## V2WO8 in P1, Cm order with 50% unlike pairs
PBEsol+U results
remark: doubtful: it includes the strain energy of another functional's geometry
energy relative to the Cm ordering with 20% unlike pairs: 38.06 meV atom⁻¹